Calculated properties

crystal  space group  system  theory  remark  result
Mo$_{2}$Ru$_{3}$Co$_{2}$  P3m1, #156  $\mathrm{Ti_{Mo}}$ (site 1 of 4), x_Ti = 8.33%  DFT-PBEsol  -  density of states within about 0.4 eV of the Fermi level 1.080 states/eV per atom; spin polarisation near the Fermi level -5.55 %; net spin moment of the cell 11.68 μB; largest spin moment on one atom 1.506 μB
Ti$_{2}$CoNiPt$_{4}$Al$_{4}$  Cm, #8  -  EAM (force field)  -  transverse speed of sound in a polycrystal 2.200 km/s; elastic Debye temperature 299.6 K
Ca2Cu2Ga  C2/c  (100) surface, 13.7 Å film  HSE12s  doubtful: it includes the strain energy of another functional's geometry  surface energy 0.7 J/m²
SrO$_{2}$  Cmcm, #63  -  optB86b-vdW  -  theoretical widest gap near the Fermi level 2.500 eV; theoretical gap between filled and empty levels 2.500 eV
RuCuO$_{4}$  P2$_{1}$/c, #14  -  SevenNet-0 (machine-learned potential)  -  bulk modulus 140 GPa
Rb2ZrCl4Br2  C2/m  (010) surface, 7.2 Å film  hybrid DFT (HSE06)  -  surface energy 0.1 J/m²
Ca$_{2}$RhPd$_{3}$Ge$_{4}$  P$\bar{4}$m2, #115  neutral $\mathrm{V_{Ca}}$, 40-atom supercell, elemental reference states  mBEEF  doubtful: it includes the strain energy of another functional's geometry  formation energy 3.1 eV
Na$_{3}$LaCl$_{6}$ (11$\bar{2}$0)  R$\bar{3}$, #148  3.5-Å-thick slab  DFT (r2SCAN)  -  surface energy 0.2 J/m²
BaPtGa3  I4mm  -  DFT-PBEsol  -  volume 21 Å³ per atom
Mo$_{2}$VSe$_{5}$Te  -  2D sheet  DFT-PBEsol  doubtful  work function 5.4 eV
TaPtZn$_{2}$ (110)  P4mm, #99  4.0-Å-thick slab  vdW-DF3-opt1  -  theoretical band gap 0.0 eV
IrCo$_{2}$ (001)  C2/m, #12  11.6-Å-thick slab  DFT (r2SCAN)  -  surface energy 2.5 J/m²
Ca2Zn3GaGe4  P-4m2  neutral C interstitial, 30-atom cell, from the pure elements  MACE-MPA-0 (machine-learned potential)  -  formation energy 2.4 eV
Zr$_{2}$NiPt  Pmc2$_{1}$, #26  -  HSE03  -  theoretical band gap 0.0 eV
Al$_{8}$NP$_{7}$  P$\bar{4}$m2, #115  neutral $\mathrm{P_{i}}$, 64-atom supercell  DFT (r2SCAN)  -  largest shift of a host atom 0.907 Å
Pu$_{2}$Pt  Pnma, #62  -  DFT (LDA)  -  volume 22 Å³ per atom
NbMoSeTe$_{3}$  P3m1, #156  neutral $\mathrm{Mo_{Se}}$, 24-atom supercell  hybrid DFT (HSE06)  -  net spin moment of the cell 0.000 μB; largest spin moment on one atom 0.000 μB
NbReS$_{4}$  P$\bar{1}$, #2  Nb-site vanadium, 1 out of 6  r2SCAN+D3(BJ)  doubtful: the cells may differ in a second way, such as a distortion that only some of them made, so their differences needn't come from the stated change  density of states within about 0.4 eV of the Fermi level 0.296 states/eV per atom
CsRbMgFeH$_{6}$  P3m1, #156  -  AM05  -  formation energy -0.3 eV per atom
Ag$_{3}$PSe$_{4}$  Pmn2$_{1}$, #31  $\mathrm{Cr_{P}}$, 1 out of 4  r2SCAN+rVV10  doubtful: it includes the strain energy of another functional's geometry  substitution energy -0.2 eV
CrB$_{4}$  Immm, #71  -  hybrid DFT (HSE06)  -  theoretical band gap 0.0 eV
HfTiAuCu (110)  P4mm, #99  11.6-Å-thick slab  DFT (LDA)  -  theoretical band gap 0.0 eV
LaZnRhGe$_{2}$ (100)  I$\bar{4}$m2, #119  4.2-Å-thick slab  r2SCAN+SOC  -  work function 3.6 eV
AgCuNiSn  P2$_{1}$/m, #11  -  MACE-MPA-0 (machine-learned potential)  -  formation energy 0.0 eV per atom